According to r2SCAN meta-GGA, a Ga atom (bonded to 4 O; 3.50 Å from the defect) at interstitial H (charge -1; as a hydroxyl; nearest metals Ga at 2.4 Å, Zn at 2.5 Å, Zn at 2.5 Å, Zn at 2.9 Å and Ga at 3.1 Å) in amorphous InGaZnO4 of low density (5.53 g/cm³) (remark: not checked against measurements; a learned potential made the glass; it may ionize in a larger cell; metals trap two of the electrons, and in HSE06 such forms are almost never as stable as charge +1; includes a lasting rearrangement of the glass; without the cell's charged background, about 0.2 eV higher per unit of positive charge; with the core hole its sign may differ) has an initial-state Ga 1s binding energy relative to the average for gallium in the defect-free film of -0.44 eV and a change in the atom's initial-state Ga 1s binding energy on introducing the defect of -0.10 eV.